DFT results

Compound & Case & Theory & Remark & Reverse activation barrier measured from the adsorbed final state [eV] \\
\hline
otherwise H-passivated Si(001)-2×1 surface & reaction BH2* + H* → BH* + H2(g) (elimination from an adsorbed fragment; the group's H leaves with the other site's H) at the two atoms of one dimer (Si-BH2 and Si-H), 2.36 nm² cell & ωB97M-V//r2SCAN+rVV10 & not checked against measurements; the path's product lies well above the lowest & 0.82 \\